formula	space group	system	theory	remark	result
AgZnGaSe3	Cm	+1.5% uniaxial strain along [010]	HSEsol	-	computed band gap 1.0 eV
ordered Mg0.875Cd0.125	P-6m2	-	DFT (PBEsol)	-	energy of formation 0.0 eV/atom
Au2Ag5	I4/mmm	+2% biaxial strain in the (100) plane	DFT (PBEsol)	doubtful: the k-mesh, or the interpolation on it, may be too coarse	density of states within about 0.2 eV of the Fermi level 0.250 states/eV per atom
AlNbHf2	Cmcm	-2% uniaxial strain along [001]	r2SCAN meta-GGA	-	longest distance from Hf to its first shell of neighbours 3.338 Å; mean transverse strain 0.624 %